compound  symmetry  case  functional  (100) out-of-plane strain [%]
epsilon-bismuth sesquioxide  Pccn  (100) in-plane biaxial strain of +1.5%  r²SCAN  -1.728
Cu4SnGeS6  Cm  (100) in-plane biaxial strain of +3%  GGA-PBEsol  -2.114